Simulation summary

1. monoclinic HfO2 (P21/c), Lu on Hf's site next to Sn on Hf's site, charge +1, spin 1, about C1 symmetry, nucleus: O with 3 Hf at 2.03 to 2.16 Å, 2.79 Å from the atom with the most spin: r2SCAN on HSE06 geometries nuclear quadrupole coupling constant of ¹⁷O -1.28 MHz, Voronoi spin population of the atom 0.065 electrons